Computed values

hydroxylated α-cristobalite SiO₂(101) with 4.9 single silanols per nm², reaction O-H* + SiMe3Cl + MeNH2 → O-SiMe3* + MeNH2·HCl (first ligand exchange), periodic surface cell, 1.63 nm² by r2SCAN+rVV10 (remark: not checked against measurements) → joint adsorption energy of the two molecules in the pre-reaction state, bound if negative -1.44 eV, reaction energy from separated reactants to separated products -0.84 eV, reaction energy at the most stable site found, from separated reactants to separated products -0.91 eV, ΔE_rxn from the separated reactants to the adsorbed products, prior to desorption -2.29 eV, ΔE_des of the gaseous product 1.45 eV
diamond cubic silicon, Ge at a substitutional site paired with a Si interstitial, charge -1, spin 1/2, about Cs symmetry, nucleus: Si with 4 Si at 2.34 to 2.36 Å, 5.05 Å from the atom with the most spin, mean of 2 alike by HSE06 (remark: probably depends on the cell's size; sensitive to the k-mesh; the isotropic part lacks core polarization) → isotropic part of the ²⁹Si hyperfine tensor -38.9 MHz, anisotropic ²⁹Si hyperfine constant b (A∥ = a + 2b) -0.41 MHz
bare Ru(0001) versus amorphous Si₃N₄ with 4.3 NH₂ and 4.3 NH per nm², initial uptake of bis(ethylcyclopentadienyl)ruthenium after the inhibitor (dimethylamino)trimethylsilane (100 Pa; a full layer wherever it stays), precursor pressure at the surface 10 Pa by transition-state theory on r2SCAN+rVV10 (no better than guessing on published processes) (remark: this method missed its lab check on sticking probabilities; first steps on ideal surfaces, not a film's selectivity; one patch of a glass that a learned potential made; the slab has a lower form; this approach missed its lab check on selectivity; uptake on Ru(0001) is rough; uptake on Si3N4 is rough) → decadic logarithm of the uptake rate ratio r(Ru(0001))/r(Si₃N₄) at 150 °C 19.0, decadic logarithm of the uptake rate ratio r(Ru(0001))/r(Si₃N₄) at 250 °C 15.2, decadic logarithm of the uptake rate ratio r(Ru(0001))/r(Si₃N₄) at 350 °C 12.6
a-InGaZnO₄ (6.9 OH/nm²), C atom (in C5HF6O2; bonded to O and 2 C; one of 2 alike) of reacted hexafluoroacetylacetone (enol) (split into C5HF6O2 (on Ga) and H (on O)), surface coverage 0.86 nm⁻² by HSE06 ΔSCF on r2SCAN+rVV10 geometries (remark: its lab check passed, but had no case like this; one small patch, and a learned potential made the glass; the surface is metastable, as it has a lower form; other products may be lower; less sure, as electrons probably drifted into a level that the hole pulls down) → binding energy Eb of the carbon 1s level with respect to the vacuum level of the surface without adsorbates (calibrated to one measured line) 292.85 eV
gas-phase dissociative electron attachment e⁻ + ScHEt2 → ScHEt⁻ + C2H5 by B2GP-PLYP-D3(BJ)//ωB97X-D3(BJ) (remark: not checked against measurements) → reaction threshold energy from thermochemistry at 0 K 2.27 eV
Cu₂O(100) with 5.6 bridging OH/nm² (model of native copper oxide), bis(ethylcyclopentadienyl)ruthenium adsorbed on a full inhibitor layer of (dimethylamino)trimethylsilane (bound by SiMe3(NMe2) + H* → SiC3H9* + C2H7N; 2.8 per nm²), less one molecule per cell,, supercell area 1.43 nm², p_gas = 10 Pa by transition-state theory on rev-vdW-DF2//r2SCAN+rVV10 (remark: not checked against measurements; with estimated vibrations) → log10 θ_mol,eq (fractional, non-reactive) at 250 °C -8.2
4H-silicon carbide, Ni atom occupying a Si lattice site, 4H polytype, charge -2, spin 1, on the hexagonal site of Si, about C3v symmetry, nucleus: Ni with 4 C at 2.01 to 2.03 Å, part of the defect and with the most spin by PBEsol on HSE06 geometries (remark: not checked against measurements) → eQV_zz/h for ⁶¹Ni -45.2 MHz
ScPtZn (Cmcm, #63), r²SCAN geometry, a < c < b setting by HSE06 + Boltzmann transport with a constant relaxation time (remark: the same calculation in r2SCAN missed its lab check on Hall coefficients for a constant mean free path; a component's sign depends on the scattering that is assumed) → ordinary low-field Hall coefficient RH for B ∥ a at 295 K (negative for electrons) 0.881 ×10⁻¹⁰ m³/C, ordinary low-field Hall coefficient RH for B ∥ b at 295 K (negative for electrons) 0.450 ×10⁻¹⁰ m³/C, low-field ordinary RH (295 K, H ∥ c) -0.542 ×10⁻¹⁰ m³/C, ordinary Hall coefficient R0 in the weak-field limit at 295 K, averaged over directions (negative for electron-like carriers) 0.263 ×10⁻¹⁰ m³/C
In-Zn-O in the amorphous phase (In:Zn at. ratio 2:1), H atom (of a hydroxyl; nearest O at 0.981 and 2.05 Å; its O has Zn at 2.04 Å (which has 4 O), In at 2.21 Å (6 O), In at 2.27 Å (5 O)) at interstitial H (charge +1; as a hydroxyl; nearest metals Zn at 2.4 Å, Zn at 2.5 Å, In at 2.6 Å, In at 2.7 Å and In at 2.9 Å) by r2SCAN (remark: such values missed their lab check, which had only other elements; a learned potential made the glass) → ²H QCC (C_Q) 0.249 MHz, asymmetry ηQ of the quadrupole coupling tensor 0.02
gaseous La(OMe)2, name: dimethoxolanthanum by r2SCAN-D4//ωB97X-D3(BJ) (remark: not checked against measurements) → vertical IE 4.95 eV, adiabatic ionisation potential (AIP) 4.78 eV, vertical electron affinity 0.46 eV, electron affinity (adiabatic) 0.45 eV, anion VDE 0.51 eV
SrZrO₃ with the perovskite structure, epitaxial (001) film, in-plane biaxial strain of +3%, orthorhombic Pnma by LDA (remark: not checked against measurements) → strain-induced energy change ΔE from the zero-stress state 116.9 meV per formula unit, mean in-plane stress σ∥ (tension positive) 9.3 GPa
ZnO (space group P63mc) doped with 1.2×10²¹ cm⁻³ Ca (2.78% of the Zn sublattice), neutral dopants in a periodic supercell, undoped r2SCAN lattice parameters, without SOC by HSE06 on r2SCAN geometries (remark: not checked against measurements) → change in VBM energy due to doping, with the host atom cores as reference -0.010 eV, band-unfolding weight of the VBM state 96 %, projection of the VBM state onto Ca 0.2 %, change in CBM energy due to doping, with the host atom cores as reference 0.076 eV, Bloch spectral weight of the CB edge 97 %, proportion of the CBM wavefunction residing on Ca 0.5 %
TiO2 (P42/mnm), rutile-type structure by r2SCAN → Bader charge of O (on the site beside 3 Ti) -1.18 e, Bader charge of Ti (on the site beside 6 O) 2.37 e
dissociation of adsorbed Mo(CH₂CHCH₂) into adsorbed Mo(CH₂CCH₂) and H on Mo(321) by optB88-vdW//rev-vdW-DF2 (remark: the same calculation in rev-vdW-DF2 missed its lab check) → activation energy (Ea) relative to the adsorbed reactant state 0.87 eV
the gas-phase dissociative electron attachment e⁻ + HfCpH3 → HfCpH2 + H⁻ by r2SCAN-D4//ωB97X-D3(BJ) (remark: not checked against measurements) → reaction threshold energy from thermochemistry at 0 K 2.57 eV
Cu (Fm-3m), Ga on Cu's site at the 1/2⟨110⟩ 60° dislocation, Burgers vector 1/2⟨110⟩, line along ⟨110⟩, glide plane (111), one defect per 7.6 Å of line by PBEsol → nearest-neighbor distance of Ga in the bulk 2.53 Å, Löwdin charge of Ga in the bulk -1.50 e
additional gallium atom in the amorphous Si₃N₄ matrix, +2 charge state, Fermi level at the middle of the gap, averaged over supercells using the most stable site in each by PBEsol on r2SCAN geometries (remark: not checked against measurements; a learned potential made the glass; the guest binds to a flaw of the glass in some cells; the glass settled further in some cells; charge or spin leaves the guest in some cells) → E_sol vs. bulk Ga 1.93 eV, dissolution energy with respect to a free Ga atom -1.14 eV
gas-phase dissociation Co(MeCp)⁺ → Co⁺ + MeCp by ωB97M-V//ωB97X-D3(BJ) (remark: not checked against measurements; unsure, as CCSD(T) disagrees) → D(0 K) 3.62 eV
isolated neutral B–Ag atom pair, lowest electronic state found, positive when Ag carries the partial positive charge by scalar-relativistic r2SCAN → dipole moment function μ(R) at R = 0.125 Å -0.74 D, dipole moment function μ(R) at R = 0.15 Å -0.80 D, dipole moment function μ(R) at R = 0.2 Å -0.03 D, dipole moment function μ(R) at R = 0.25 Å 0.96 D, dipole moment function μ(R) at R = 0.3 Å 0.53 D, dipole moment function μ(R) at R = 0.35 Å -0.01 D
monoanion [Cu(NO₃)(OH)]⁻ in water solution, linear, singlet, ligand bound by 1 O; ligand, in any protonation state: nitrate by B3LYP-D4/C-PCM with no outer waters → length of the O–H bond to the most positive H atom 0.969 Å, zero-point energy correction 72.4 kJ/mol, ligancy of Cu 2
Pt₅ZnP (P4/mmm, #123), relaxed using the r2SCAN functional by r2SCAN+SOC + Boltzmann transport with a constant mean free path (remark: not checked against measurements) → transverse ordinary magnetoresistance Δρ/ρ0 (three-axis mean, B × mean free path = 100 T·nm) 1.0 %, transverse ordinary magnetoresistance Δρ/ρ0 (three-axis mean, B × mean free path = 1000 T·nm) 29 %, ordinary (orbital) longitudinal magnetoresistance averaged over three axes at a field–mean-free-path product of 100 T nm 0.27 %, ordinary (orbital) longitudinal magnetoresistance averaged over three axes at a field–mean-free-path product of 1000 T nm 10 %
RbGa₇ (R3̄m, #166), relaxed using the r2SCAN functional by r2SCAN + Boltzmann transport with a constant mean free path (remark: not checked against measurements) → transverse ordinary magnetoresistance Δρ/ρ0 (three-axis mean, B × mean free path = 100 T·nm) 3.0 %, transverse ordinary magnetoresistance Δρ/ρ0 (three-axis mean, B × mean free path = 1000 T·nm) 81 %, ordinary (orbital) longitudinal magnetoresistance averaged over three axes at a field–mean-free-path product of 100 T nm 1.6 %, ordinary (orbital) longitudinal magnetoresistance averaged over three axes at a field–mean-free-path product of 1000 T nm 30 %
BiPtSe (P2₁3, #198), relaxed using the r2SCAN functional by HSE06 → Sharvin conductance per unit area through the (001) plane 0.351 ×10¹⁵ S/m², Sharvin conductance per unit area through the (110) plane 0.325 ×10¹⁵ S/m², Sharvin conductance per unit area through the (111) plane 0.333 ×10¹⁵ S/m²
the gas-phase dissociative electron attachment e⁻ + InMe2Br → InMe2 + Br⁻ by ωB97M-V//ωB97X-D3(BJ) (remark: not checked against measurements) → reaction threshold energy from thermochemistry at 0 K 0.53 eV